Calculated properties

orthorhombic Y3AgGa (Cmcm) by r2SCAN => 4d orbital population per Y atom (occupied states) 2.0, occupied Y 4d band centre relative to EF -1.61 eV, 4d orbital population per Ag atom (occupied states) 9.7, occupied Ag 4d band centre relative to EF -5.23 eV, 4s orbital population per Ga atom (occupied states) 1.2, occupied Ga 4s band centre relative to EF -6.25 eV
triclinic C26H20B2Br2N4O4 (P-1) by r²SCAN+rVV10 => 2p orbital population per O atom (occupied states) 4.9, occupied O 2p band center relative to the valence band maximum -3.69 eV, 2p orbital population per N atom (occupied states) 3.5, occupied N 2p band center relative to the valence band maximum -4.37 eV, 4p orbital population per Br atom (occupied states) 5.1, occupied Br 4p band center relative to the valence band maximum -2.18 eV
tetragonal TiW (I4/mmm) by r2SCAN => 3d orbital population per Ti atom (occupied states) 2.9, occupied Ti 3d band centre relative to EF -1.31 eV, 5d orbital population per W atom (occupied states) 5.1, occupied W 5d band centre relative to EF -2.13 eV
orthorhombic CaInGa3 (Pmn21) by r2SCAN => 5s orbital population per In atom (occupied states) 1.1, occupied In 5s band centre relative to EF -5.88 eV, 5p orbital population per In atom (occupied states) 2.2, occupied In 5p band centre relative to EF -2.96 eV, 4s orbital population per Ga atom (occupied states) 1.1, occupied Ga 4s band centre relative to EF -6.33 eV